DFT results

When Zn10Mg5Cu2Te16 (space group I-42m, #121) is calculated with r2SCAN, the computed bandgap energy is 1.6 eV.